{"compound": "Sr3Cd3Sb4", "space_group": "I-43d", "method": "r2SCAN+rVV10", "lowest optical vibration at Γ [cm⁻¹]": 31, "highest vibration at Γ, with the longitudinal shift [cm⁻¹]": 161}
{"compound": "Mg(ClO2)2", "space_group": "P-1, No. 2", "method": "r2SCAN+rVV10", "energy of formation [eV/atom]": -0.75}
{"compound": "intermetallic HfAuGa", "space_group": "F-43m, No. 216", "method": "DFT (r2SCAN)", "theoretical band gap [eV]": 0.70}
{"compound": "brannerite-type MgV2O6", "method": "r2SCAN, of the electrons alone, at long wavelengths", "refractive index": 2.160, "birefringence": 0.375}
{"compound": "calcium iridium phosphide CaIr2P2", "space_group": "I4/mmm, No. 139", "method": "DFT (r2SCAN)", "energy of formation [eV/atom]": -0.85}
{"compound": "cesium platinum telluride Cs2PtTe2", "space_group": "Immm, No. 71", "method": "r2SCAN+rVV10", "remark": "without LO-TO splitting", "top optical phonon [cm-1]": 180}
{"compound": "CuTeSe", "space_group": "Pmn21, No. 31", "method": "r2SCAN+rVV10", "net moment [μB/atom]": 0.00}
{"compound": "lithium barium phosphide LiBaP", "space_group": "P63/mmc, No. 194", "method": "r2SCAN+rVV10", "remark": "without LO-TO splitting", "top optical phonon [cm-1]": 357}